Calculations on SiF₂N(CH₃)₂_ads → SiFN(CH₃)₂_ads + F_ads on silicon-terminated NiSi₂(111) with r2SCAN+rVV10//rev-vdW-DF2 (remark: not checked against measurements) yield a reaction energy at infinite separation of the adsorbed species of -0.04 eV. Calculations on the gas-phase dissociation SiF3(NEtMe) → SiF2(NEtMe) + F with r2SCAN-D4//ωB97X-D3(BJ) (remark: not checked against measurements) yield a dissociation energy at 0 K of 6.80 eV. With binary-encounter-Bethe (BEB) theory on Hartree-Fock orbitals with an ωB97M-V threshold, we obtain for gaseous SnH2(NMe3) (name: dihydrido(trimethylamine)tin) (remark: not checked against measurements) a peak total electron-impact ionisation cross-section of 15.7 Å² and a peak position of the electron-impact ionization cross section of 65 eV. Calculations on indium(III) phosphide (space group F-43m, No. 216) (under [110] uniaxial tensile stress) with RPBE yield a true tensile stress σ at ε = 15% of 8.27 GPa, a true tensile stress σ at ε = 17.5% of 8.93 GPa, a true tensile stress σ at ε = 20% of 9.43 GPa, a true tensile stress σ at ε = 22.5% of 9.78 GPa, a true tensile stress σ at ε = 25% of 9.95 GPa and a true tensile stress σ at ε = 27.5% of 9.95 GPa. Calculations on the O atom (of those within 4 Å) whose 1s level changes most at an O vacancy holding two H (charge 0) in amorphous phase of InGaZnO₄ (3 K/ps quench) with HSE06 ΔSCF on r2SCAN geometries (remark: not checked against measurements; a learned potential made the glass; some sites include a lasting rearrangement of the glass) yield an O 1s XPS binding-energy shift from the element's mean in the defect-free film (7-site average) of -0.22 eV, a ΔBE(O 1s) relative to the O mean in the defect-free film (min of 7 sites) of -0.69 eV, a highest O 1s core-level shift among 7 sites, relative to the mean O 1s binding energy of the defect-free film of 0.25 eV and a site-to-site variation (1σ) in the O 1s core-level shift across 7 sites of 0.36 eV. Calculations on thermal ALD of Rh on Rh(111) using Rh(C₂H₄)₂(acac) and Al(CH₃)₃ (doses: 10 Pa for 2 s then 100 Pa for 10 s, with 5 s purges, acac: acetylacetonate) with a mean-field microkinetic model on RPBE//rev-vdW-DF2 (worse than guessing on published processes) (remark: this model missed its lab check; the model has no sink for the precursor's carbon, so any that stays limits growth; saturation is unsure, as dense layers rebuild the surface; no growth of Rh, with solid RhAl favoured; that may be false, as this functional puts deposition too far uphill) yield a net growth per cycle of rhodium at a deposition temperature of 300 °C of 0.00 atoms/nm². Calculations on an O atom (bonded to 4 In; 3.76 Å from the defect) at an O vacancy (charge 0; the missing O was bonded to 3 In; nearest metals In at 1.7 Å, In at 2.0 Å, In at 2.6 Å, Zn at 3.3 Å and In at 3.6 Å) in amorphous In-Ga-Zn oxide (In:Ga:Zn = 3:1:1) with LAK on r2SCAN geometries (remark: such values missed their lab check; a learned potential made the glass) yield a ¹⁷O C_Q of -2.34 MHz. Calculations on a free-standing HfO₂ slab (parent phase: polar orthorhombic Pca21, orientation: (011), cation layers: 8) (c-axis polarization, 37 Å² cell, 1 H₂O added to each surface, 1 H⁺ relocated from the positively poled to the negatively poled surface) with r2SCAN+rVV10 (remark: not checked against measurements; sensitive to the arrangement of H; the k-mesh can miss a band edge) yield an ionization potential of the positively poled surface of 6.96 eV, a VBM depth below the vacuum level of the negative polar face of 6.61 eV, an electron affinity of the positive polar surface of 2.63 eV, an EA of the negatively polarized surface of 2.28 eV and a theoretical E_gap (counting any surface states) of 4.3 eV. With LAK on r2SCAN geometries, we obtain for an O atom (neighbours Zn at 1.97 Å (which has 3 O), Zn at 1.97 Å (4 O), Zn at 2.11 Å (4 O), In at 2.15 Å (5 O); 3.37 Å from the defect) at an O vacancy (charge +1; the missing O was bonded to 1 In and 3 Zn; nearest metals Zn at 1.7 Å, Zn at 2.3 Å, Zn at 2.4 Å, In at 2.6 Å and Zn at 3.3 Å) in a-In-Zn-O (cation ratio In:Zn = 1:5) (remark: not checked against measurements; a learned potential made the glass; this form is never the stable one in HSE06) an isotropic ¹⁷O hyperfine constant a_iso of -51.9 MHz, a principal ¹⁷O hyperfine coupling constant of smallest magnitude of -39.0 MHz, an intermediate-magnitude principal value of the ¹⁷O hyperfine tensor of -39.4 MHz and a largest-magnitude principal value of the ¹⁷O hyperfine tensor of -77.1 MHz. Calculations on hydroxylated monoclinic ZrO2(-111), with 4.5 bridging OH per nm², after adsorbing 1.5 HCl per nm² (1.33 nm² cell) with r2SCAN+rVV10 (remark: a rebuilt layer, which a real surface needn't reach) yield an initial mean Bader charge of surface O later bonded to 1 added H of -1.26 e, a mean net atomic charge (Bader) after modification, surface O with 1 added H neighbors of -1.24 e, an average backbond length to Zr before the modification for surface O bound to 1 of the added H (intact backbonds only) of 2.366 angstrom and a final mean length of surviving O–Zr back bonds at surface O coordinated by 1 added H of 2.310 angstrom. Calculations on IrO(CH₂CHCH₂)(ads) → IrO(ads) + CH₂CHCH₂(ads) on Ir(211) with r2SCAN+rVV10//rev-vdW-DF2 (remark: the same calculation in rev-vdW-DF2 missed its lab check) yield an ETS − EIS, with the adsorbed reactant as initial state of 0.30 eV. Calculations on O atoms randomly occupying interstitial sites in zirconium disilicide (space group Cmcm, No. 63) (c = 11.8/100 per lattice site) with GGA-PBEsol yield a typical spacing from one oxygen atom to the closest other oxygen atom of 3.28 angstrom, a typical interatomic distance from oxygen to the closest zirconium atom of 2.14 angstrom, a typical interatomic distance from oxygen to the closest silicon atom of 1.67 angstrom, a typical spacing from one zirconium atom to the closest other zirconium atom of 3.61 angstrom, a typical interatomic distance from zirconium to the closest silicon atom of 2.70 angstrom and a typical spacing from one silicon atom to the closest other silicon atom of 2.40 angstrom. With r²SCAN, we obtain for oxygen vacancy in amorphous In–Ga–Zn–O (In:Ga:Zn = 4:1:1) (realization no. 1 of the 174-atom cell) (remark: a learned potential made the glass; not checked against measurements) a long-range migration barrier from the lowest-energy site, charge state +2 of 1.42 eV. Calculations on La-doped anatase TiO₂ with 4 La substituting for Ti and 2 oxygen vacancies per 8 formula units (lowest-energy configuration in the search, zero-stress geometry, symmetry P21/c, a ≤ b along the parent anatase axes) with GGA-PBEsol (remark: the same calculation in r2SCAN+rVV10 missed its lab check; the anatase cell is probably only metastable; the anatase cell is partly reconstructed) yield a soft-mode frequency along the a axis of 189 cm^-1, a polar soft-mode frequency ωSM along b of 66 cm^-1, a soft-mode frequency along the c axis of 217 cm^-1, a Δε_soft/ε_ion along a of 0.22, a fraction of the b-axis ionic permittivity due to the soft mode of 0.15 and a proportion of the ionic dielectric response along c arising from the soft phonon of 0.27. Calculations on an excess Ca atom in non-crystalline SiO₂ (averaged over the lowest-energy site in each cell) with DD-PBE0 on r2SCAN geometries (remark: not checked against measurements; a learned potential made the glass) yield a (0/2+) thermodynamic transition level above the valence band edge of 6.75 eV. With r2SCAN with HSE06 band edges, we obtain for a magnesium dopant on a gallium site in α-gallium(III) oxide (space group R-3c, No. 167) (atoms exchanged with reservoirs of the pure elements) (remark: not checked against measurements) a defect formation energy with EF halfway between the VBM and CBM of -0.76 eV and an equilibrium charge state for a mid-gap Fermi level of -1 e. Calculations on Cr on Si's site in diamond cubic Si (space group Fd-3m) (charge 0, spin 1, about Td symmetry, nucleus: Cr with 4 Si at 2.44 to 2.45 Å, part of the defect and with the most spin) with DD-PBE0 on HSE06 geometries (remark: transition-metal guests' couplings missed their lab check; may be spin-contaminated; the orbital term is left out, and may be large) yield an A_iso(⁵³Cr) of 9.13 MHz and an axial part (A∥ − A_iso)/2 of the ⁵³Cr hyperfine tensor of 0.00 MHz. With transition-state theory on r2SCAN+rVV10, we obtain for FC6H4NH2 adsorbed on amorphous Si₃N₄ surface with 4.3 NH₂ nm⁻² and 4.3 NH nm⁻² (supercell area of 1.16 nm²) (remark: not checked against measurements; one patch of a glass that a learned potential made; the reference surface relaxed to a lower form; the slab has a lower form) a molecular desorption activation energy from the local Arrhenius slope at 250 °C of 0.79 eV, a log10 of the prefactor of molecular desorption in s⁻¹ at 250 °C of 17.6, a 150 °C rate constant for desorption as the intact molecule, as log10(k/s⁻¹) of 8.2, a 250 °C rate constant for desorption as the intact molecule, as log10(k/s⁻¹) of 10.0, a 350 °C rate constant for desorption as the intact molecule, as log10(k/s⁻¹) of 11.2 and a 450 °C rate constant for desorption as the intact molecule, as log10(k/s⁻¹) of 12.0. With LDA, we obtain for wurtzite GaN with 8.33% Ca and 8.33% Ti on the cation sublattice (fully relaxed, one Ga₄₀Ca₄Ti₄N₄₈ SQS, uniform switching through the layered hexagonal (P6_3/mmc) structure) (remark: the same calculation in r2SCAN+rVV10 missed its lab check; real films switch at far lower fields) a forward-switching intrinsic Ec, from the steepest gradient of the energy–polarization path of 32.2 MV/cm and a backward intrinsic coercive field (maximum-slope estimate from the switching path) of 31.1 MV/cm. Calculations on the reaction F* + H* → HF(g) (recombinative desorption) at an atom of a step's edge and a top atom bonded to it (C-F and Si-H) on otherwise H-terminated 4H-SiC(0001) with bilayer steps (surface supercell of 2.62 nm²) with HSE06-D3(BJ)//r2SCAN+rVV10 (remark: not checked against measurements) yield a reaction energy to the separated products of 1.33 eV, an E_rxn, adsorbed final state, no desorption of 0.73 eV and a product desorption energy of 0.60 eV. Calculations on gaseous SiMe(OH)2⁻ (singlet, anion of: dihydroxo(methyl)silicon) with ωB97X-D3(BJ) yield a ZPVE of 1.738 eV. Calculations on an O atom (bonded to 2 Ga and 1 Zn; 2.65 Å from the defect) at interstitial H (charge -1; as H on metal; nearest metals Ga at 1.6 Å, Ga at 2.1 Å, Ga at 2.9 Å, Zn at 3.1 Å and Zn at 3.2 Å) in amorphous Ga-Zn oxide (Ga:Zn = 2:1) with r²SCAN (remark: such values missed their lab check; a learned potential made the glass; usually not the lowest form at this charge; includes a lasting rearrangement of the glass) yield a ¹⁷O C_Q of 5.62 MHz and an EFG asymmetry parameter η of 0.58. With GGA-PBEsol, we obtain for As substituting Si at the coincidence heterointerface of B20-structure CoSi(001) with O-terminated α-quartz SiO₂(0001) (area per solute 1.54 nm², supercell with 8:7 surface cells, rotation angle 0°, in-plane strains in SiO₂ of 2.9% and 1.8%) (remark: the same calculation in r2SCAN missed its lab check; an idealized interface, with no sites tried inside the SiO2; the partner has distorted; the host has moments that may be an artifact; the interface was relaxed in a higher electronic state; the conductor would break within itself first; the fracture surfaces are metastable; the bare oxygen-rich face may have a lower form) a solute-induced change in the work of separation per solute atom in the Rice-Wang model, solute on the CoSi side after fracture (negative = embrittling) of -1.38 eV. With LAK on r2SCAN geometries, we obtain for a Zn atom (bonded to 4 O at 1.95 to 2.33 Å) in a-Ga-Zn-O (cation ratio Ga:Zn = 1:5) (sample 2, generated by quenching, no defect introduced) (remark: such values missed their lab check; a learned potential made the glass) a ⁶⁷Zn NQCC (C_Q) of 32.2 MHz.